{"compound": "Si on Hf's site near the interface of monoclinic HfO2(001) on amorphous SiO2", "system": "0.4 Å into the monoclinic HfO2 from interface 2, at a site bonded to 7 O", "method": "HISS", "remark": "one site in one model; a metastable level in HSE06; includes a wider rearrangement of the stack; the same calculation in HSE06 missed its lab check", "transition level above valence band of monoclinic HfO2 (+1/0) [eV]": 1.50, "transition level above valence band of monoclinic HfO2 (0/-1) [eV]": 6.14}